DFT results

An O atom (bonded to 3 In and 1 Zn; 3.56 Å from the defect) at an O vacancy holding two H (charge 0; as two H on metals; the missing O was bonded to 3 In and 1 Zn; nearest metals In at 1.8 Å, Zn at 2.0 Å, In at 2.2 Å, In at 2.6 Å and Ga at 3.5 Å) in amorphous InGaZnO4 was studied in r²SCAN (remark: not checked against measurements; a learned potential made the glass; includes a lasting rearrangement of the glass; with the core hole its sign may differ), where its initial-state O 1s binding-energy shift (relative to its element's mean in the defect-free film) equals -0.10 eV and its initial-state O 1s binding-energy shift (relative to the same atom without the defect) equals -0.10 eV.